r2SCAN+rVV10 gives Tl₂PdBrCl₃ (space group Amm2) an electron density-of-states effective mass of 1.0 mₑ, an effective density of states in the conduction band at room temperature of 2.7e+19 per cm³, an energy offset of the second conduction band from the first of 2.80 eV, a hole effective mass mp* of 0.58 mₑ, a hole DOS effective mass of 0.56 mₑ and a valence-band effective DOS at room temperature of 1.1e+19 per cm³.
r2SCAN+rVV10 predicts that AgCu₂ThCl₈ (space group P1̄) has an electron density-of-states effective mass of 9.0 mₑ, an effective density of states in the conduction band at room temperature of 6.7e+20 per cm³, an energy separation to the next conduction band of the same spin of 2.84 eV, a hole effective mass mp* of 18 mₑ, a hole DOS effective mass of 8.2 mₑ and a valence-band effective DOS at room temperature of 5.9e+20 per cm³.
DFT (r2SCAN) predicts that K₂SrTiO₄ (space group Pmn2₁) has an electron density-of-states effective mass of 0.64 mₑ, an effective density of states in the conduction band at room temperature of 1.3e+19 per cm³, an energy offset of the second conduction band from the first of 1.26 eV, a hole effective mass mp* of 17 mₑ, a hole DOS effective mass of 18 mₑ and a valence-band effective DOS at room temperature of 1.8e+21 per cm³.
r2SCAN+U gives MnGeF₆ (space group R3̄) an electron density-of-states effective mass of 0.60 mₑ, an effective density of states in the conduction band at room temperature of 1.2e+19 per cm³, an energy separation to the next conduction band of the same spin of 1.39 eV, a hole effective mass mp* of 5.4 mₑ, a hole DOS effective mass of 7.4 mₑ and a valence-band effective DOS at room temperature of 5e+20 per cm³.
DFT (r2SCAN) predicts that BaCu₂(PO₄)₂·H₂O (space group P2₁2₁2₁) has an electron density-of-states effective mass of 8.8 mₑ, an effective density of states in the conduction band at room temperature of 6.5e+20 per cm³, an energy separation to the next conduction band of the same spin of 0.00 eV, a hole effective mass mp* of 42 mₑ, a hole DOS effective mass of 13 mₑ and a valence-band effective DOS at room temperature of 1.1e+21 per cm³.
DFT (r2SCAN) gives Ba₄Pt₃O₉ (space group P1) an electron density-of-states effective mass of 4.9 mₑ, an effective density of states in the conduction band at room temperature of 2.7e+20 per cm³, an energy offset of the second conduction band from the first of 0.01 eV, a hole effective mass mp* of 6.0 mₑ, a hole DOS effective mass of 6.4 mₑ and a valence-band effective DOS at room temperature of 4.1e+20 per cm³.
r2SCAN+U gives BaMn₃Fe₃O₁₁ (space group Cmcm) an electron density-of-states effective mass of 2.4 mₑ, an effective density of states in the conduction band at room temperature of 9.1e+19 per cm³, an energy separation to the next conduction band of the same spin of 0.00 eV, a separation between Ec↑ and Ec↓ of 0.51 eV, a hole effective mass mp* of 3.3 mₑ and a hole DOS effective mass of 3.6 mₑ.
r2SCAN+U predicts that FeOF (space group I41/a) has an electron density-of-states effective mass of 7.4 mₑ, an effective density of states in the conduction band at room temperature of 5.1e+20 per cm³, an energy separation to the next conduction band of the same spin of 0.00 eV, a hole effective mass mp* of 3.0 mₑ, a hole DOS effective mass of 3.1 mₑ and a valence-band effective DOS at room temperature of 1.4e+20 per cm³.
r2SCAN+rVV10 predicts that K₃Na₃MgBr₈ (space group R3̄m) has an electron density-of-states effective mass of 0.38 mₑ, an effective density of states in the conduction band at room temperature of 5.8e+18 per cm³, an energy offset of the second conduction band from the first of 1.32 eV, a hole effective mass mp* of 3.8 mₑ, a hole DOS effective mass of 7.0 mₑ and a valence-band effective DOS at room temperature of 4.6e+20 per cm³.
DFT (r2SCAN) gives Fe₂ZrSi (space group Fm3̄m) an electron density-of-states effective mass of 7.9 mₑ, an effective density of states in the conduction band at room temperature of 5.6e+20 per cm³, an energy offset of the second conduction band from the first of 0.00 eV, a hole effective mass mp* of 0.70 mₑ, a hole DOS effective mass of 1.5 mₑ and a valence-band effective DOS at room temperature of 4.5e+19 per cm³.
r2SCAN+rVV10 gives C₁₄H₁₃NOS (space group P2₁) an electron density-of-states effective mass of 11 mₑ, an effective density of states in the conduction band at room temperature of 9.8e+20 per cm³, an energy offset of the second conduction band from the first of 0.00 eV, a hole effective mass mp* of 9.4 mₑ, a hole DOS effective mass of 9.7 mₑ and a valence-band effective DOS at room temperature of 7.6e+20 per cm³.
r2SCAN+rVV10 predicts that Cs2NpPu2Se6 (space group C2/m) has an electron density-of-states effective mass of 8.9 mₑ, an effective density of states in the conduction band at room temperature of 6.6e+20 per cm³, an energy separation to the next conduction band of the same spin of 0.01 eV, a separation between Ec↑ and Ec↓ of 0.96 eV, a hole effective mass mp* of 32 mₑ and a hole DOS effective mass of 14 mₑ.
r2SCAN+rVV10 gives CsAgZnS₂ (space group Cmme) an electron density-of-states effective mass of 0.59 mₑ, an effective density of states in the conduction band at room temperature of 1.1e+19 per cm³, an energy offset of the second conduction band from the first of 0.14 eV, a hole effective mass mp* of 0.95 mₑ, a hole DOS effective mass of 2.3 mₑ and a valence-band effective DOS at room temperature of 8.8e+19 per cm³.
r2SCAN+rVV10 predicts that Cs3HF2 (space group I4/mmm) has an electron density-of-states effective mass of 1.3 mₑ, an effective density of states in the conduction band at room temperature of 3.8e+19 per cm³, an energy offset of the second conduction band from the first of 0.39 eV, a hole effective mass mp* of 0.95 mₑ, a hole DOS effective mass of 3.2 mₑ and a valence-band effective DOS at room temperature of 1.4e+20 per cm³.
r2SCAN+rVV10 gives C12H12N2S2 (space group P21/c) an electron density-of-states effective mass of 4.5 mₑ, an effective density of states in the conduction band at room temperature of 2.4e+20 per cm³, an energy offset of the second conduction band from the first of 0.00 eV, a hole effective mass mp* of 3.9 mₑ, a hole DOS effective mass of 6.0 mₑ and a valence-band effective DOS at room temperature of 3.7e+20 per cm³.
DFT (r2SCAN) predicts that Li₂PaTaO₆ (space group P2₁/c) has an electron density-of-states effective mass of 5.0 mₑ, an effective density of states in the conduction band at room temperature of 2.8e+20 per cm³, an energy offset of the second conduction band from the first of 0.00 eV, a hole effective mass mp* of 3.1 mₑ, a hole DOS effective mass of 4.0 mₑ and a valence-band effective DOS at room temperature of 2e+20 per cm³.
r2SCAN+rVV10 predicts that BaCuScTe₂S (space group Cmcm) has an electron density-of-states effective mass of 0.52 mₑ, an effective density of states in the conduction band at room temperature of 9.5e+18 per cm³, an energy offset of the second conduction band from the first of 0.40 eV, a hole effective mass mp* of 0.48 mₑ, a hole DOS effective mass of 0.59 mₑ and a valence-band effective DOS at room temperature of 1.1e+19 per cm³.
DFT (r2SCAN) gives MgZr₄O₉ (space group C2/m) an electron density-of-states effective mass of 2.8 mₑ, an effective density of states in the conduction band at room temperature of 1.2e+20 per cm³, an energy offset of the second conduction band from the first of 0.36 eV, a hole effective mass mp* of 10 mₑ, a hole DOS effective mass of 5.5 mₑ and a valence-band effective DOS at room temperature of 3.3e+20 per cm³.
r2SCAN+rVV10 predicts that C₁₂H₁₈N₂S₄ (space group P2₁/c) has an electron density-of-states effective mass of 10 mₑ, an effective density of states in the conduction band at room temperature of 8.4e+20 per cm³, an energy offset of the second conduction band from the first of 0.00 eV, a hole effective mass mp* of 4.0 mₑ, a hole DOS effective mass of 3.5 mₑ and a valence-band effective DOS at room temperature of 1.7e+20 per cm³.
r2SCAN+rVV10 gives Rb₂PaI₄Cl₂ (space group C2/m) an electron density-of-states effective mass of 9.5 mₑ, an effective density of states in the conduction band at room temperature of 7.3e+20 per cm³, an energy separation to the next conduction band of the same spin of 0.01 eV, a separation between Ec↑ and Ec↓ of 0.51 eV, a hole DOS effective mass of 20 mₑ and a valence-band effective DOS at room temperature of 2.2e+21 per cm³.
r2SCAN+rVV10 predicts that Rb₂MnGeTe₄ (space group I4̄2m) has an electron density-of-states effective mass of 0.43 mₑ, an effective density of states in the conduction band at room temperature of 7.1e+18 per cm³, an energy separation to the next conduction band of the same spin of 0.70 eV, a hole effective mass mp* of 1.6 mₑ, a hole DOS effective mass of 2.6 mₑ and a valence-band effective DOS at room temperature of 1e+20 per cm³.
r2SCAN+rVV10 predicts that Fr₃KCl₄ (space group Cmmm) has an electron density-of-states effective mass of 0.39 mₑ, an effective density of states in the conduction band at room temperature of 6.1e+18 per cm³, an energy offset of the second conduction band from the first of 0.84 eV, a hole effective mass mp* of 1.6 mₑ, a hole DOS effective mass of 7.1 mₑ and a valence-band effective DOS at room temperature of 4.8e+20 per cm³.
DFT (r2SCAN) predicts that RuMo₂Se₄ (space group P1̄) has an electron density-of-states effective mass of 1.0 mₑ, an effective density of states in the conduction band at room temperature of 2.6e+19 per cm³, an energy offset of the second conduction band from the first of 0.42 eV, a hole effective mass mp* of 1.0 mₑ, a hole DOS effective mass of 1.4 mₑ and a valence-band effective DOS at room temperature of 4.2e+19 per cm³.
r2SCAN+U gives AcFePuO₆ (space group P312) an electron density-of-states effective mass of 14 mₑ, an effective density of states in the conduction band at room temperature of 1.3e+21 per cm³, an energy separation to the next conduction band of the same spin of 0.00 eV, a hole effective mass mp* of 13 mₑ, a hole DOS effective mass of 12 mₑ and a valence-band effective DOS at room temperature of 1.1e+21 per cm³.
r2SCAN+U predicts that BaSmFe2O5 (space group P4/mmm) has an electron density-of-states effective mass of 8.6 mₑ, an effective density of states in the conduction band at room temperature of 6.3e+20 per cm³, an energy separation to the next conduction band of the same spin of 0.46 eV, a hole effective mass mp* of 1.7 mₑ, a hole DOS effective mass of 7.2 mₑ and a valence-band effective DOS at room temperature of 4.8e+20 per cm³.
r2SCAN+rVV10 predicts that Rb4Fe2S5 (space group P-1) has an electron density-of-states effective mass of 18 mₑ, an effective density of states in the conduction band at room temperature of 2e+21 per cm³, an energy separation to the next conduction band of the same spin of 0.08 eV, a hole effective mass mp* of 9.7 mₑ, a hole DOS effective mass of 8.0 mₑ and a valence-band effective DOS at room temperature of 5.6e+20 per cm³.
DFT (r2SCAN) predicts that FeGa2Se2S2 (space group C2) has an electron density-of-states effective mass of 3.2 mₑ, an effective density of states in the conduction band at room temperature of 1.4e+20 per cm³, an energy separation to the next conduction band of the same spin of 0.48 eV, a hole effective mass mp* of 5.6 mₑ, a hole DOS effective mass of 7.7 mₑ and a valence-band effective DOS at room temperature of 5.3e+20 per cm³.
DFT (r2SCAN) predicts that SrPtUO6 (space group P-31c) has an electron density-of-states effective mass of 21 mₑ, an effective density of states in the conduction band at room temperature of 2.5e+21 per cm³, an energy offset of the second conduction band from the first of 0.00 eV, a hole effective mass mp* of 2.0 mₑ, a hole DOS effective mass of 3.2 mₑ and a valence-band effective DOS at room temperature of 1.4e+20 per cm³.
DFT (r2SCAN) gives LiV₃O₈ (space group P2₁/m) an electron density-of-states effective mass of 5.2 mₑ, an effective density of states in the conduction band at room temperature of 3e+20 per cm³, an energy offset of the second conduction band from the first of 0.02 eV, a hole effective mass mp* of 4.7 mₑ, a hole DOS effective mass of 7.7 mₑ and a valence-band effective DOS at room temperature of 5.4e+20 per cm³.
r2SCAN+rVV10 predicts that C₁₅H₂₁BrO (space group P2₁) has an electron density-of-states effective mass of 6.1 mₑ, an effective density of states in the conduction band at room temperature of 3.8e+20 per cm³, an energy offset of the second conduction band from the first of 0.00 eV, a hole effective mass mp* of 20 mₑ, a hole DOS effective mass of 11 mₑ and a valence-band effective DOS at room temperature of 9.7e+20 per cm³.
DFT (r2SCAN) gives Cs₂RbNp₃O₁₂ (space group R3̄m) an electron density-of-states effective mass of 19 mₑ, an effective density of states in the conduction band at room temperature of 2.1e+21 per cm³, an energy offset of the second conduction band from the first of 0.01 eV, a hole effective mass mp* of 5.3 mₑ, a hole DOS effective mass of 4.8 mₑ and a valence-band effective DOS at room temperature of 2.7e+20 per cm³.
DFT (r2SCAN) gives GaCr₃TiSe₈ (space group R3m) an electron density-of-states effective mass of 0.67 mₑ, an effective density of states in the conduction band at room temperature of 1.4e+19 per cm³, an energy separation to the next conduction band of the same spin of 0.33 eV, a hole effective mass mp* of 1.7 mₑ, a hole DOS effective mass of 3.0 mₑ and a valence-band effective DOS at room temperature of 1.3e+20 per cm³.